{"compound": "CuGaGe", "space_group": "F-43m", "method": "DFT (LDA)", "enthalpy of formation [eV per atom]": -0.04}